Calculated properties

Task: estimate the RPBE ΔSCF on r2SCAN+rVV10 geometries result for a C atom (bonded to 2 O and C) of gaseous pivalic acid (tBuCOOH) (isolated gas-phase molecule).
Answer: C 1s core ionization energy (vacuum-level reference, calibrated using one measured peak) 294.30 eV and C 1s chemical shift referenced to the carbon atom bonded to 4 H in the free CH<sub>4</sub> molecule 3.46 eV

Task: estimate the r2SCAN + Landauer transport result for the Sn-doped Σ9 (114)[1-10] symmetric tilt grain boundary in bcc Mo (substituted for Mo, areal solute concentration 4.75 atoms/nm²) (remark: this method missed its lab check on pure metals' clean boundaries; may not be converged).
Answer: increase in resistance-area product over the clean boundary 0.273 fΩ m², area-specific resistance 1.16 fΩ m², mean probability of electron backscattering at the interface 58.9 % and Landauer G/A 0.5057 ×10¹⁵ S/m²

Task: estimate the PBE0-D3(BJ)/SMD//B3LYP-D4 with no outer waters result for the aqueous conversion of [Zn(H2PO4)(H2O)5]⁺ (octahedral, singlet, ligand bound by 1 phosphoryl O, protonated at phosphoryl O ×2) to [Zn(H2PO4)(H2O)4]⁺ (trigonal bipyramidal, singlet, ligand bound by 1 phosphoryl O, protonated at phosphoryl O ×2) (balanced by liquid water; ligand, in any protonation state: phosphate) (remark: not checked against measurements).
Answer: ΔG⦵ at 25 °C 9.0 kJ mol⁻¹

Task: estimate the r2SCAN result for an O atom (bonded to 2 In and 1 Zn; 2.72 Å from the defect) at an O vacancy (charge +2; the missing O was bonded to 1 In and 2 Zn; nearest metals In at 2.4 Å, Zn at 2.4 Å, Zn at 2.7 Å, In at 3.6 Å and In at 3.7 Å) in amorphous In-Zn oxide (In:Zn = 5:1) (remark: not checked against measurements; a learned potential made the glass; without the cell's charged background, about 0.2 eV higher per unit of positive charge; with the core hole its sign may differ).
Answer: initial-state oxygen 1s core-electron binding energy minus its mean value in the film without defects -0.33 eV and ΔE<sub>B</sub>(O 1s, initial state) with respect to the same site in the defect-free cell 0.07 eV